Simulation summary

At the r2SCAN meta-GGA level, TiGeO4 in Cm shows a calculated electronic band gap of 2.92 eV.
According to HSE06 hybrid DFT, scheelite calcium wolframate has a calculated lowest direct bandgap of 5.639 eV and a median optical excitation energy of 10.13 eV.